DFT results

fcc Pd
functional: RPBE
Drude plasma energy (mean over directions): 7.027 eV
resistivity times mean free path, ρλ (mean over directions): 4.352 10⁻¹⁶ Ω m²
measured: plasma energy 6.5 eV (crystalline, Drude fit)